First-principles data

With HSE06 hybrid DFT, we obtain for a Si vacancy near the interface of SiO2 on 4H-SiC(11-20) (2.3 Å into the 4H-SiC from interface 1, at a site bonded to 4 C) (remark: one site in one model; the defect moves or rebonds away from this site; its rebonding leaves an atom further out short of a bond; this method missed its lab check) an isotropic hyperfine constant a_iso for C-13 on the atom carrying the most spin, charge state +1 of 120.0 MHz.